Computed values

| compound | symmetry | case | functional | remark | electronic density of states near the Fermi level (within about 0.2 eV) [states/eV per atom] |
|---|---|---|---|---|---|
| tetragonal SrNi2Sb2 | P4/nmm | - | DFT-PBEsol | - | 0.617 |
| Hf3TiIn | Cmcm | - | DFT-PBEsol | - | 0.950 |
| tetragonal HfTe | P4/nmm | two-dimensional crystal, thickness 1 layer | DFT (LDA) | - | 0.825 |
| TiMo2Al | F-43m | (110) surface, 6.6 Å film | DFT-r2SCAN | - | 0.716 |
| tetragonal MgAgCu2(100) | I-4m2 | slab thickness = 9.6 Å | DFT-PBEsol | - | 0.405 |
| rhombohedral SnGe3 | R-3 | - | GAM | - | 0.207 |
| Y2Ni3 | Cmce | (110) surface, 8.8 Å film | DFT-HSE06 | - | 0.547 |
| orthorhombic NbRhNi2(001) | Pmmn | slab thickness = 13.8 Å | r2SCAN+rVV10 | - | 0.632 |
| tetragonal Mg2Y3In | P4/mmm | - | v2-sregTM | - | 0.960 |
| hexagonal AlB2(11-20) | P6/mmm | slab thickness = 7.5 Å | r2SCAN+D3(BJ) | - | 0.177 |
| monoclinic Sc3Te2Se2(110) | C2/m | slab thickness = 11.1 Å | HISS | - | 0.212 |
| Pd4Au5 | I4/mmm | (100) surface, 4.3 Å film | DFT-r2SCAN | doubtful | 0.747 |